Calculated properties

Compound  System  Method  Remark  Result
H-passivated Si0.5Ge0.5(001) with a 2×1 reconstruction  reaction H* + H* → H2(g) (recombinative desorption) at neighbouring atoms of two dimers in one row (Si-H and Si-H), periodic surface cell, 2.46 nm²  transition-state theory on r2SCAN+rVV10  this method missed its lab check on barriers; one random arrangement of the alloy  log10 of the rate constant of crossing the barrier in s⁻¹ (400 °C) -3.2; log10 of the rate constant of crossing the barrier in s⁻¹ (600 °C) 0.8; log10 of the rate constant of crossing the barrier in s⁻¹ (800 °C) 3.3; log10 of the rate constant of crossing the barrier in s⁻¹ (1000 °C) 5.1
amorphous SiO2 with a surface OH concentration of 4.1 per nm²  reaction O-SiCl3* + H2O → O-SiCl2(OH)* + HCl (co-reactant's ligand exchange; following O-H* + SiCl4 → O-SiCl3* + HCl; the grafted Si is bonded to one O of the surface), periodic surface cell, 1.45 nm²  transition-state theory on RPBE//r2SCAN+rVV10  r2SCAN+rVV10 missed its lab check on barriers; a higher saddle may lie on the way; one patch of a glass that a learned potential made  log10 of the rate constant of crossing the barrier in s⁻¹ (from the adsorbed state, 300 °C) 0.6; log10 of the rate constant of crossing the barrier in s⁻¹ (from the adsorbed state, 400 °C) 2.0
clean silicon (001) 2×1 surface with one carbon atom just beneath the site  reaction GeH4(g) → GeH3* + H* (dissociative adsorption) at the two atoms of one dimer (bare Si and bare Si), periodic surface cell, 2.36 nm²  transition-state theory on r2SCAN+rVV10  this method missed its lab check on barriers; a barrierless path may exist  log10 of the rate constant of crossing the barrier in s⁻¹ (from the adsorbed state, 800 °C) 10.8; log10 of the rate constant of crossing the barrier in s⁻¹ (from the adsorbed state, 1000 °C) 11.0
2×1-reconstructed Si(001), otherwise H-terminated  reaction BH2* + H* → BH* + H2(g) (elimination from an adsorbed fragment; the group's H leaves with the other site's H) at the two atoms of one dimer (Si-BH2 and Si-H), periodic surface cell, 2.36 nm²  transition-state theory on RPBE//r2SCAN+rVV10  not checked against measurements  log10 of the rate constant of crossing the barrier in s⁻¹ (400 °C) -5.5; log10 of the rate constant of crossing the barrier in s⁻¹ (600 °C) -1.2; log10 of the rate constant of crossing the barrier in s⁻¹ (800 °C) 1.5; log10 of the rate constant of crossing the barrier in s⁻¹ (1000 °C) 3.4
monoclinic HfO2(-111) ALD starting surface with 2.3 terminal hydroxyls and 2.3 bridging hydroxyls (OH) per nm²  reaction O-H* + Ti(OiPr)4 → O-Ti(OiPr)3* + iPrOH (first ligand exchange), periodic surface cell, 1.31 nm²  transition-state theory on r2SCAN+rVV10  this method missed its lab check on barriers  log10 of the rate constant of crossing the barrier in s⁻¹ (from the adsorbed state, 100 °C) 4.3; log10 of the rate constant of crossing the barrier in s⁻¹ (from the adsorbed state, 200 °C) 6.1; log10 of the rate constant of crossing the barrier in s⁻¹ (from the adsorbed state, 300 °C) 7.3; log10 of the rate constant of crossing the barrier in s⁻¹ (from the adsorbed state, 400 °C) 8.1
β-Si3N4(0001), surface coverage 6.0 NH2 nm⁻² and 6.0 NH nm⁻²  reaction N-Si(SiCl3)Cl2* + NH3 → N-Si(SiCl3)Cl(NH2)* + HCl (co-reactant's ligand exchange; following N-H* + Si2Cl6 → N-Si(SiCl3)Cl2* + HCl; the grafted Si is bonded to one NH of the surface; SiCl3 = trichlorosilyl), periodic surface cell, 1.50 nm²  transition-state theory on r2SCAN+rVV10  this method missed its lab check on barriers; the products lie above the transition state; the saddle may be that of another motion  log10 of the rate constant of crossing the barrier in s⁻¹ (from the adsorbed state, 300 °C) 8.6; log10 of the rate constant of crossing the barrier in s⁻¹ (from the adsorbed state, 400 °C) 9.5
OH/H-terminated GaN(10-10) (one OH per surface Ga, one H per surface N)  etch step *Ga + *OH + HCl(g) + H2O(g) → *Ga-Cl + H2O(g) + H2O(g) (HCl turning OH into H2O, with H2O as the proton's relay), supercell cross-section 0.99 nm²  transition-state theory on r2SCAN+rVV10  not checked against measurements; the products lie above the transition state  log10 of the rate constant of crossing the barrier in s⁻¹ (from an intermediate, 25 °C) 7.5; log10 of the rate constant of crossing the barrier in s⁻¹ (from an intermediate, 250 °C) 10.0; log10 of the rate constant of crossing the barrier in s⁻¹ (from an intermediate, 600 °C) 11.4